Calculated properties

Q: What does r²SCAN on HSE06 geometries give for the Si–vacancy complex (Si(Al)–Vac(Al)) in wurtzite AlN (charge +1, spin 3/2, about C1 symmetry, nucleus: N with 3 Al at 1.87 to 1.89 Å, with the most spin) (remark: the ground state is unsure)?
A: The quadrupole coupling eQVzz/h of ¹⁴N is 5.44 MHz and the net spin on the atom (in its Voronoi cell) is 0.814 electrons.